First-principles data

hydroxylated α-Al$_2$O$_3$(0001) (15.3 bridging OH/nm²), O atom (in C3H8AlO2; bonded to C and Al; accepting an H bond from O) of the adsorbed product of the step O-AlMe(OiPr)* + H2O → O-Al(OH)(OiPr)* + CH4 (earlier: AlMe2(OiPr) monomer binds at O-H and loses Me as CH4), coverage 0.73 × 10¹⁴ cm⁻² by HSE06 ΔSCF on r2SCAN+rVV10 geometries (remark: not checked against measurements; the product may have lower forms) → O 1s core-electron binding energy shift (ΔCEBE) from O bonded to both C and Al in an isolated (CH3)2AlOCH(CH3)2 molecule -1.92 eV
TiN(001)/a-HfO$_2$/TiN(001) stack with 5.2 extra O atoms per nm², O atom (bonded to 1 B at 1.42 Å, 1 Ti at 2.06 Å and 1 Hf at 2.12 Å; bonded to the added B; 1.9 Å into the amorphous HfO2 from the electrode's outer plane) at interstitial B (2.4 Å into the amorphous HfO2 from the electrode's outer plane) in a stack by LAK ΔSCF on r2SCAN geometries (remark: atoms' shifts narrowly missed their lab check; one small model of the interface; the stack has a lower, rebuilt form; includes a wider rearrangement of the stack) → O 1s core-level shift (CLS) referenced to the same atom in the defect-free cell 1.70 eV
cubic In$_2$O$_3$, aluminum atom occupying an indium lattice site, charge 0, on the In site with 6 O at 2.18 Å, atom: O with 1 Al at 1.98 Å and 3 In at 2.16 to 2.24 Å, 2.0 Å from the defect by PBEsol ΔSCF on r2SCAN geometries (remark: such values missed their lab check) → O 1s core-level shift relative to the perfect crystal -0.09 eV
amorphous Al2O3 on monolayer WSe2, O atom (bonded to 1 H at 0.97 Å and 2 Al at 1.84 to 1.96 Å; 1.3 Å into the amorphous Al2O3 from the interface) in a stack by r2SCAN ΔSCF on HSE06+D3(BJ) geometries (remark: atoms' shifts narrowly missed their lab check; one small model of the interface) → oxygen 1s binding energy minus its average over the interior of the amorphous Al$_2$O$_3$ layer 1.41 eV